Compound & Symmetry & Case & Theory & Remark & Result \\
\hline
wurtzite GaN & - & Al–Ca complex (Al_Ga–Ca_Ga), charge -1, atom: Ca with 4 N at 2.22 to 2.24 Å, part of the defect & HSE06 ΔSCF on r2SCAN geometries & such values missed their lab check, which had only other elements & ΔEB(Ca 2p) relative to Ca_Ga (q = -1) 0.03 eV \\
monoclinic HfO2 & P2_1/c & Ca–Cu complex (Ca_Hf–Cu_i), charge -3, atom: Ca with 7 O at 2.27 to 2.38 Å and 1 Cu at 2.58 Å, part of the defect & r2SCAN ΔSCF & such values missed their lab check, which had only other elements & ΔEB(Ca 2p) relative to Ca_Hf (q = -2) -0.23 eV; Ca 2p initial-state CLS vs. Ca_Hf (q = -2) 0.06 eV; final-state component of the Ca 2p CLS (vs. Ca_Hf with q = -2) -0.29 eV \\
monoclinic ZrO2 & - & Ca–F complex (Ca_Zr–F_O), charge -1, on the O site with 3 Zr at 2.05 to 2.16 Å, atom: Ca with 6 O at 2.20 to 2.39 Å and 1 F at 2.24 Å, part of the defect & PBEsol ΔSCF on r2SCAN geometries & such values missed their lab check, which had only other elements & ΔEB(Ca 2p) relative to Ca_Zr (q = -2) 0.43 eV \\